Simulation summary

## pristine W(110) compared with an amorphous Si3N4 surface carrying 4.3 NH2 and 4.3 NH groups per nm², initial uptake of Hf(NO3)4 after the inhibitor acetylacetone (enol) (100 Pa; a full layer wherever it stays), precursor gas at 10 Pa
transition-state theory on r²SCAN+rVV10 (no better than guessing on published processes) results
remark: this method missed its lab check on sticking probabilities; first steps on ideal surfaces, not a film's selectivity; one patch of a glass that a learned potential made; the slab has a lower form; this approach missed its lab check on selectivity; uptake on Si3N4 may be too high; uptake on W(110) may be too high
log10 of the uptake rate on W(110) over that on Si3N4 (150 °C): 0.0
log10 of the uptake rate on W(110) over that on Si3N4 (250 °C): 0.7
log10 of the uptake rate on W(110) over that on Si3N4 (350 °C): 1.7